L10 PdZn [P4/mmm], averaged over orientations, single crystal with fully diffuse surfaces by r2SCAN + spin-orbit coupling + a Boltzmann size-effect model (remark: not checked against measurements; its bulk resistivity comes from a calculation that missed its lab check) → thin-film resistivity at 295 K (5 nm thick) 15.4 μΩ cm, thin-film resistivity at 295 K (10 nm thick) 10.2 μΩ cm, thin-film resistivity at 295 K (20 nm thick) 7.25 μΩ cm, thin-film resistivity at 295 K (50 nm thick) 5.36 μΩ cm
C dangling bond (backed by three Si) near the interface of nitrided SiO2 on 4H-SiC(11-20), 0.8 Å into the 4H-SiC from interface 1, Fermi level at the VBM of 4H-SiC, against H2 molecules by r²SCAN (remark: one site in one model; not checked against measurements) → formation energy from the H-passivated site (charge 0) 2.12 eV, formation energy from the H-passivated site (charge -1) 3.34 eV